Calculated properties

Formula & Space group & Method & Remark & min. optical phonon freq. at Γ (imag. as negative) [cm⁻¹] \\
\hline
Au$_2$BaCu$_2$Mg$_6$ & Amm2 & PET-OMAD-S (machine-learned potential) & - & 61.56 \\
Al$_2$Ca$_2$InS$_8$V & P-42m & DFT (PBEsol) & - & 69.50 \\
Al$_2$Fe$_3$ & Fdd2 & PET-OMat-S (machine-learned potential) & - & 56.89 \\
Ca$_2$GeS$_4$ & P2$_1$/m & MACE-MPA-0 (machine-learned potential) & - & -78.98 \\
Ga$_5$IrLa & P4/mmm & PET-OMat-S (machine-learned potential) & - & 69.71 \\
RhPdIn2 & Fm-3m & DFT-LDA & - & 117.0 \\
Au$_4$Ti & C2/m & PET-MAD-S 1.6 (machine-learned potential) & - & 66.73 \\
AgScSe$_4$Si & I-4 & PET-OMAD-S (machine-learned potential) & - & 38.95 \\
Ni$_2$RhSc$_4$Zn & R-3m & DFT (PBEsol) & - & 93.07 \\
BeHg$_3$S$_4$ & I-42m & DFT (PBEsol) & - & 29.80 \\
MoTi$_3$Zn$_2$ & Cmmm & SevenNet-l3i5 (machine-learned potential) & - & 17.97 \\
Ba$_2$CoNiSb$_2$ & P-6m2 & r2SCAN meta-GGA & doubtful & -341.6 \\